{"formula": "LiSr3Cd", "sg": "Cmcm", "xc": "r2SCAN", "ωp [eV]": 3.13, "rms band velocity at the Fermi level [×10⁵ m/s]": 3.72, "interconnect figure of merit ρλ [×10⁻¹⁶ Ω m²]": 20.5, "smallest intraband plasma frequency [eV]": 2.74, "ωp,max [eV]": 3.32, "best-axis ρλ [×10⁻¹⁶ Ω m²]": 18.4}
{"formula": "Ca2B5O9Br", "sg": "Pnn2", "xc": "r2SCAN", "bulk modulus B [GPa]": 74}
{"formula": "Cu2ZnSnSeS3", "sg": "P1, No. 1", "xc": "r2SCAN", "electric field gradient Vzz at Zn [×10²¹ V/m²]": 0.72, "zinc electric field gradient (EFG) asymmetry parameter": 0.50, "Zn NQCC (absolute value) [MHz]": 2.12, "Zn NQR frequency ν_NQR (highest line) [MHz]": 0.609, "electric field gradient Vzz at Sn [×10²¹ V/m²]": -1.46, "tin electric field gradient (EFG) asymmetry parameter": 0.81}
{"formula": "Ag4Zn", "sg": "I4/mmm, No. 139", "xc": "r2SCAN", "electric field gradient Vzz at Zn [×10²¹ V/m²]": -1.29, "zinc electric field gradient (EFG) asymmetry parameter": 0.00, "Zn NQCC (absolute value) [MHz]": 3.80, "Zn NQR frequency ν_NQR (highest line) [MHz]": 1.14}
{"formula": "Cu3MgCo4O12", "sg": "Im-3, No. 204", "xc": "r²SCAN+U", "bare intraband plasma frequency ħω_p [eV]": 1.49, "minimum Drude plasma frequency over polarization directions [eV]": 1.43, "percentage of solar radiation absorbed by an opaque slab [%]": 69, "luminous transmittance of a 10 nm thick film [%]": 42, "average interband dielectric loss factor ε″ over the 800–2500 nm band": 2.0}
{"formula": "ordered Cs2KSb0.5As0.5", "sg": "P-6m2, No. 187", "xc": "r²SCAN+rVV10", "shear modulus [GPa]": 6.6, "elastic modulus (E) [GPa]": 16.9, "Poisson's coefficient ν": 0.28, "crystal density [g/cm^3]": 3.63, "bulk modulus [GPa]": 12.6, "elastic anisotropy (universal index)": 0.23}
{"formula": "Ho2Au2In", "sg": "P4/mbm, No. 127", "xc": "r2SCAN", "number of 5d electrons per holmium atom in filled states": 2.2, "holmium 5d band centre (filled states only, Fermi level at zero) [eV]": -2.74, "number of 5d electrons per gold atom in filled states": 9.5, "gold 5d band centre (filled states only, Fermi level at zero) [eV]": -5.27, "number of 5s electrons per indium atom in filled states": 1.2, "indium 5s band centre (filled states only, Fermi level at zero) [eV]": -5.61}
{"formula": "Ba8Ir2Au", "sg": "C2/m, No. 12", "xc": "r2SCAN", "NN Ba–Ir separation [Å]": 2.88, "NN Ba–Au separation [Å]": 3.23}
{"formula": "Tl3BiNp2S6", "sg": "C2/m, No. 12", "case": "237Np nuclear gamma resonance (NGR) spectrum", "xc": "r²SCAN+rVV10", "Np isomer shift relative to NpAl2 [mm/s]": 21}
{"formula": "CuAu-ordered GaAs0.5P0.5", "xc": "r2SCAN", "single-crystal elastic constant C11 [GPa]": 159, "single-crystal elastic constant C12 [GPa]": 25.4, "single-crystal elastic constant C13 [GPa]": 55.1, "single-crystal elastic constant C33 [GPa]": 130, "single-crystal elastic constant C44 [GPa]": 66.3, "single-crystal elastic constant C66 [GPa]": 37.1}
{"formula": "K7Cu3O8", "sg": "P-1, No. 2", "xc": "HSE06", "calculated smallest valence-to-conduction band separation at the same k-point [eV]": 2.65, "calculated electronic band gap Eg with SOC included [eV]": 2.62}
{"formula": "SrCaCdAs2", "sg": "Cmc21", "xc": "HSE06", "calculated band gap [eV]": 1.38}
{"formula": "BaSr2S3", "sg": "Immm, No. 71", "xc": "r²SCAN+rVV10", "energy above the hull (EAH) [meV atom⁻¹]": 19, "cohesive energy of the solid [eV atom⁻¹]": 5.01, "crystal density [g/cm^3]": 3.89}
{"formula": "Zn4OF6", "sg": "P4_2/nmc, No. 137", "xc": "r2SCAN", "band-gap shift per unit pressure [meV/GPa]": 40.8, "calculated ∂Eg/∂(ln V) [eV]": -4.18, "calculated aV (lowest direct gap) [eV]": -1.95, "bulk modulus [GPa]": 103}
{"formula": "Rb2CuCoF6", "sg": "Cmmm, No. 65", "xc": "r²SCAN+U", "energy separation to the next valence band of the same spin [eV]": 0.01}
{"formula": "Y4SnC2Bi", "sg": "P-6m2", "xc": "r2SCAN", "Bi NQCC (absolute value) [MHz]": 845, "Bi NQR frequency ν_NQR (highest line) [MHz]": 141}
{"formula": "Fe2Ni5Pd2", "sg": "C2/m, No. 12", "xc": "r2SCAN", "remark": "metallic, and in good metals electrons carry most of the heat", "B/G": 2.44, "longitudinal wave velocity [km/s]": 5.67, "transverse wave speed cT [km/s]": 2.92, "vm [km/s]": 3.27, "Debye characteristic temperature [K]": 426, "theoretical minimum κL [W m-1 K-1]": 1.2}
{"formula": "Bi3ZrNbO9", "sg": "P2_1, No. 4", "xc": "r2SCAN", "shear modulus [GPa]": 52.5, "elastic modulus (E) [GPa]": 126, "Poisson's coefficient ν": 0.19, "crystal density [g/cm^3]": 7.95, "bulk modulus [GPa]": 67.9, "elastic anisotropy (universal index)": 0.24}
{"formula": "Ni3Fe2Ti(PO4)6", "sg": "R3", "xc": "HSE06", "largest unsigned sphere-projected magnetic moment among iron sites [μ_B]": 4.14, "largest unsigned sphere-projected magnetic moment among nickel sites [μ_B]": 1.85, "largest unsigned sphere-projected magnetic moment among oxygen sites [μ_B]": 0.19}
{"formula": "MnFe", "sg": "P4/nmm", "xc": "r2SCAN", "magnetic moment [μB per atom]": 0.00}
{"formula": "monoclinic lithium metavanadate", "xc": "r2SCAN", "effective hole mass along a direction tilted 7° from the normal to the b–c plane [m0]": 3.4, "hole eff. mass (b direction) [m0]": 6.3, "m* of holes at 7° from the c-axis [m0]": 22}
{"formula": "ScCoAl2", "sg": "Pnma, No. 62", "xc": "r2SCAN", "ωp [eV]": 1.40, "rms band velocity at the Fermi level [×10⁵ m/s]": 1.87, "interconnect figure of merit ρλ [×10⁻¹⁶ Ω m²]": 51.3, "smallest intraband plasma frequency [eV]": 0.93, "ωp,max [eV]": 2.00, "best-axis ρλ [×10⁻¹⁶ Ω m²]": 27.1}
{"formula": "Bi2In3O8", "sg": "C2/m, No. 12", "xc": "r2SCAN", "magnetic moment [μB per atom]": 0.05}
{"formula": "C14H13NO5", "sg": "P-1", "xc": "r²SCAN+rVV10 shifted to the HSE06 gap", "principal refractive index at 589 nm (35° from b)": 1.60, "n (λ = 589 nm, E at 44° to c)": 1.83, "n(589 nm) at 14° from the a axis": 2.05}